Computed values

amorphous indium gallium zinc oxide with an atomic ratio of In:Ga:Zn = 1:3:6, Ga atom (bonded to 4 O; 3.29 Å from the defect) at an O vacancy (charge 0; the missing O was bonded to 1 Ga and 2 Zn; nearest metals Zn at 1.6 Å, Ga at 1.6 Å, Zn at 2.2 Å, Zn at 2.6 Å and Ga at 3.3 Å) by LAK on r2SCAN geometries (remark: such values missed their lab check; a learned potential made the glass) => ⁷¹Ga quadrupole coupling C_Q (eQV_zz/h) 26.2 MHz
amorphous-phase Ga2O3, Ga atom (bonded to 4 O at 1.80 to 1.86 Å), non-defective cell, melt-quench realization 3 by r²SCAN (remark: such values missed their lab check; a learned potential made the glass) => ⁷¹Ga quadrupole coupling C_Q (eQV_zz/h) -18.4 MHz, quadrupolar asymmetry parameter η_Q 0.77
In-Ga-O in the amorphous phase (In:Ga at. ratio 1:5), Ga atom (bonded to 5 O; 3.76 Å from the defect) at interstitial H (charge -1; as H on metal; nearest metals Ga at 1.6 Å, Ga at 2.6 Å, Ga at 3.1 Å, Ga at 3.2 Å and Ga at 3.3 Å) by LAK on r2SCAN geometries (remark: such values missed their lab check; a learned potential made the glass; usually not the lowest form at this charge) => ⁷¹Ga quadrupole coupling C_Q (eQV_zz/h) 18.6 MHz
amorphous In-Ga-Zn oxide (In:Ga:Zn = 1:1:2), Ga atom (bonded to 4 O; 3.03 Å from the defect) at an O vacancy (charge +2; the missing O was bonded to 2 In and 2 Zn; nearest metals Zn at 1.7 Å, In at 2.6 Å, Ga at 3.0 Å, Zn at 3.1 Å and Zn at 3.2 Å) by HSE06 on r2SCAN geometries (remark: such values missed their lab check; a learned potential made the glass; includes a lasting rearrangement of the glass) => ⁷¹Ga quadrupole coupling C_Q (eQV_zz/h) 13.0 MHz
amorphous InGaZnO4 with a low mass density of 4.75 g cm⁻³, Ga atom (neighbours O at 1.88, 1.92, 2.00 and 2.01 Å; H at 1.68 Å; nearest metal Zn at 2.77 Å; 1.68 Å from the defect) at interstitial H (charge -1; as H on metal; nearest metals Ga at 1.7 Å, Zn at 1.8 Å, Ga at 3.1 Å, In at 3.4 Å and In at 3.5 Å) by HSE06 on r2SCAN geometries (remark: such values missed their lab check; a learned potential made the glass; usually not the lowest form at this charge) => ⁷¹Ga quadrupole coupling C_Q (eQV_zz/h) 16.2 MHz, quadrupolar asymmetry parameter η_Q 0.20
amorphous In-Ga oxide (In:Ga = 3:1), Ga atom (bonded to 4 O; 1.90 Å from the defect) at an O vacancy (charge 0; the missing O was bonded to 1 In and 2 Ga; nearest metals Ga at 1.6 Å, Ga at 1.9 Å, In at 2.0 Å, Ga at 3.2 Å and In at 3.2 Å) by LAK on r2SCAN geometries (remark: such values missed their lab check; a learned potential made the glass) => ⁷¹Ga quadrupole coupling C_Q (eQV_zz/h) -27.8 MHz
amorphous indium gallium zinc oxide with an atomic ratio of In:Ga:Zn = 1:2:1, Ga atom (bonded to 4 O; to 5 O without the defect; 2.25 Å from the defect) at an O vacancy (charge +2; the missing O was bonded to 3 Ga; nearest metals Ga at 2.0 Å, Ga at 2.1 Å, Ga at 2.2 Å, Zn at 2.7 Å and Zn at 3.1 Å) by HSE06 on r2SCAN geometries (remark: such values missed their lab check; a learned potential made the glass) => ⁷¹Ga quadrupole coupling C_Q (eQV_zz/h) 26.3 MHz
amorphous indium gallium zinc oxide with an atomic ratio of In:Ga:Zn = 1:4:1, Ga atom (bonded to 4 O; 3.84 Å from the defect) at an O vacancy (charge 0; the missing O was bonded to 1 In and 2 Ga; nearest metals Ga at 1.6 Å, Ga at 1.7 Å, In at 2.0 Å, Ga at 3.0 Å and Ga at 3.3 Å) by LAK on r2SCAN geometries (remark: such values missed their lab check; a learned potential made the glass; the sign means little, as η is near 1) => ⁷¹Ga quadrupole coupling C_Q (eQV_zz/h) 13.4 MHz
In-Ga-O in the amorphous phase (In:Ga at. ratio 1:1), Ga atom (neighbours O at 1.87, 1.90, 1.94 and 1.99 Å; H at 1.69 Å; nearest metal In at 3.10 Å; 1.69 Å from the defect) at interstitial H (charge -1; as H on metal; nearest metals Ga at 1.7 Å, In at 2.0 Å, In at 2.7 Å, Ga at 3.0 Å and In at 3.6 Å) by HSE06 on r2SCAN geometries (remark: such values missed their lab check; a learned potential made the glass; usually not the lowest form at this charge) => ⁷¹Ga quadrupole coupling C_Q (eQV_zz/h) 10.9 MHz, quadrupolar asymmetry parameter η_Q 0.41
amorphous indium gallium zinc oxide with an atomic ratio of In:Ga:Zn = 3:2:1, Ga atom (bonded to 6 O; 3.62 Å from the defect) at interstitial H (charge -1; as H on metal; nearest metals In at 1.9 Å, In at 2.0 Å, Ga at 2.8 Å, Ga at 3.0 Å and In at 3.5 Å) by r²SCAN (remark: such values missed their lab check; a learned potential made the glass; the structure isn't a minimum in HSE06; usually not the lowest form at this charge) => ⁷¹Ga quadrupole coupling C_Q (eQV_zz/h) 8.2 MHz, quadrupolar asymmetry parameter η_Q 0.67
amorphous indium gallium zinc oxide with an atomic ratio of In:Ga:Zn = 3:1:2, Ga atom (bonded to 4 O; 3.37 Å from the defect) at interstitial H (charge +1; as a hydroxyl; nearest metals Zn at 2.4 Å, In at 2.7 Å, In at 2.7 Å, In at 2.7 Å and Ga at 3.4 Å) by LAK on r2SCAN geometries (remark: such values missed their lab check; a learned potential made the glass) => ⁷¹Ga quadrupole coupling C_Q (eQV_zz/h) -12.8 MHz
Ga-Zn-O in the amorphous phase (Ga:Zn at. ratio 2:1), Ga atom (bonded to 4 O; 3.87 Å from the defect) at interstitial H (charge -1; as a hydroxyl; nearest metals Ga at 2.5 Å, Ga at 2.5 Å, Zn at 2.9 Å, Ga at 3.0 Å and Ga at 3.2 Å) by LAK on r2SCAN geometries (remark: such values missed their lab check; a learned potential made the glass; metals trap two of the electrons, and in HSE06 such forms are almost never as stable as charge +1; includes a lasting rearrangement of the glass) => ⁷¹Ga quadrupole coupling C_Q (eQV_zz/h) 16.2 MHz
amorphous indium gallium zinc oxide with an atomic ratio of In:Ga:Zn = 2:3:1, Ga atom (bonded to 4 O; 3.94 Å from the defect) at interstitial H (charge +1; as a hydroxyl; nearest metals Ga at 2.4 Å, In at 2.4 Å, Zn at 2.5 Å, Ga at 2.6 Å and Ga at 2.9 Å) by HSE06 on r2SCAN geometries (remark: such values missed their lab check; a learned potential made the glass) => ⁷¹Ga quadrupole coupling C_Q (eQV_zz/h) -15.1 MHz
Ga-Zn-O in the amorphous phase (Ga:Zn at. ratio 5:1), Ga atom (bonded to 4 O; 3.20 Å from the defect) at interstitial H (charge -1; as a hydroxyl; nearest metals Ga at 2.5 Å, Ga at 2.6 Å, Ga at 2.6 Å, Ga at 2.7 Å and Ga at 2.8 Å) by HSE06 on r2SCAN geometries (remark: such values missed their lab check; a learned potential made the glass; metals trap two of the electrons, and in HSE06 such forms are almost never as stable as charge +1) => ⁷¹Ga quadrupole coupling C_Q (eQV_zz/h) 15.9 MHz
amorphous In-Ga-Zn oxide (In:Ga:Zn = 1:1:4), Ga atom (bonded to 4 O; 3.35 Å from the defect) at an O vacancy holding one H (charge +1; as H on metal; the missing O was bonded to 4 Zn; nearest metals Zn at 1.9 Å, Zn at 2.1 Å, Zn at 2.4 Å, Zn at 2.8 Å and Zn at 2.9 Å) by HSE06 on r2SCAN geometries (remark: such values missed their lab check; a learned potential made the glass) => ⁷¹Ga quadrupole coupling C_Q (eQV_zz/h) 15.7 MHz
Ga-Zn-O in the amorphous phase (Ga:Zn at. ratio 1:1), Ga atom (bonded to 4 O; to 5 O without the defect; 3.98 Å from the defect) at interstitial H (charge -1; as H on metal; nearest metals Zn at 1.7 Å, Zn at 1.9 Å, Zn at 2.3 Å, Zn at 2.8 Å and Zn at 3.0 Å) by LAK on r2SCAN geometries (remark: such values missed their lab check; a learned potential made the glass; usually not the lowest form at this charge; includes a lasting rearrangement of the glass) => ⁷¹Ga quadrupole coupling C_Q (eQV_zz/h) -24.2 MHz
amorphous indium gallium zinc oxide with an atomic ratio of In:Ga:Zn = 5:1:6, Ga atom (bonded to 4 O at 1.82 to 1.86 Å), non-defective cell, melt-quench realization 3 by r²SCAN (remark: such values missed their lab check; a learned potential made the glass) => ⁷¹Ga quadrupole coupling C_Q (eQV_zz/h) 11.8 MHz, quadrupolar asymmetry parameter η_Q 0.21
amorphous indium gallium zinc oxide with an atomic ratio of In:Ga:Zn = 3:1:1, Ga atom (bonded to 4 O at 1.83 to 1.88 Å), non-defective cell, melt-quench realization 2 by LAK on r2SCAN geometries (remark: such values missed their lab check; a learned potential made the glass) => ⁷¹Ga quadrupole coupling C_Q (eQV_zz/h) 20.4 MHz
amorphous indium gallium zinc oxide with an atomic ratio of In:Ga:Zn = 5:1:3, Ga atom (bonded to 4 O; 2.78 Å from the defect) at an O vacancy holding one H (charge +1; as H on metal; the missing O was bonded to 2 In, 1 Ga and 1 Zn; nearest metals In at 2.0 Å, In at 2.2 Å, Zn at 2.5 Å, Ga at 2.8 Å and Zn at 3.6 Å) by LAK on r2SCAN geometries (remark: such values missed their lab check; a learned potential made the glass; the structure isn't a minimum in HSE06) => ⁷¹Ga quadrupole coupling C_Q (eQV_zz/h) 17.8 MHz
Ga-Zn-O in the amorphous phase (Ga:Zn at. ratio 1:2), Ga atom (bonded to 4 O; 3.74 Å from the defect) at interstitial H (charge -1; as a hydroxyl; nearest metals Zn at 2.4 Å, Ga at 2.4 Å, Zn at 2.4 Å, Zn at 2.7 Å and Zn at 2.7 Å) by LAK on r2SCAN geometries (remark: such values missed their lab check; a learned potential made the glass; metals trap two of the electrons, and in HSE06 such forms are almost never as stable as charge +1) => ⁷¹Ga quadrupole coupling C_Q (eQV_zz/h) -9.1 MHz
amorphous indium gallium zinc oxide with an atomic ratio of In:Ga:Zn = 2:1:1, Ga atom (bonded to 4 O; 3.89 Å from the defect) at an O vacancy (charge 0; the missing O was bonded to 2 In, 1 Ga and 1 Zn; nearest metals Ga at 1.7 Å, In at 2.0 Å, In at 2.2 Å, Zn at 2.2 Å and Zn at 3.1 Å) by r²SCAN (remark: such values missed their lab check; a learned potential made the glass; it may ionize in a larger cell) => ⁷¹Ga quadrupole coupling C_Q (eQV_zz/h) -19.9 MHz, quadrupolar asymmetry parameter η_Q 0.78
In-Ga-O in the amorphous phase (In:Ga at. ratio 2:1), Ga atom (bonded to 4 O; 3.73 Å from the defect) at interstitial H (charge +1; as a hydroxyl; nearest metals Ga at 2.4 Å, In at 2.4 Å, Ga at 2.6 Å, Ga at 2.6 Å and In at 2.8 Å) by r²SCAN (remark: such values missed their lab check; a learned potential made the glass; includes a lasting rearrangement of the glass; the sign means little, as η is near 1) => ⁷¹Ga quadrupole coupling C_Q (eQV_zz/h) 12.4 MHz, quadrupolar asymmetry parameter η_Q 0.91